Computed values

* VRh [Cmcm]: DFT-HSE06 density of electronic states g(E) within roughly 0.4 eV on either side of the Fermi level 0.433 states/eV per atom, arithmetic mean of the Voigt and Reuss shear moduli 128.4 GPa, aggregate Young's modulus Y (VRH) 331.6 GPa, polycrystalline Poisson's ratio ν (Hill average) 0.291, polycrystalline longitudinal sound velocity 6.721 km/s, transverse acoustic velocity vT in polycrystalline form 3.650 km/s
* ordered Zr0.5Ti0.5CoSi [Imma]: SCAN density of electronic states g(E) within roughly 0.4 eV on either side of the Fermi level 0.619 states/eV per atom
* ruthenium monosilicide [R-3m]: DFT (LDA) density of electronic states g(E) within roughly 0.4 eV on either side of the Fermi level 0.149 states/eV per atom
* ordered Cd0.5Hg0.5Se [P4/mmm]: DFT-HSE06 density of electronic states g(E) within roughly 0.4 eV on either side of the Fermi level 0.237 states/eV per atom, largest normal-mode wavenumber at the simulation cell's Brillouin-zone center 154.1 cm^-1
* Ga2InP2Sb [Cm]: rSCAN density of electronic states g(E) within roughly 0.4 eV on either side of the Fermi level 0.048 states/eV per atom
* Ge2HfNbTa2 [Cmcm], at 2.5 GPa: optB88-vdW density of electronic states g(E) within roughly 0.4 eV on either side of the Fermi level 0.480 states/eV per atom
* Rh3Ga [Fmmm]: DFT-HSE06 density of electronic states g(E) within roughly 0.4 eV on either side of the Fermi level 0.420 states/eV per atom, largest normal-mode wavenumber at the simulation cell's Brillouin-zone center 250.6 cm^-1
* HfMgNi2 [Immm]: HISS density of electronic states g(E) within roughly 0.4 eV on either side of the Fermi level 0.480 states/eV per atom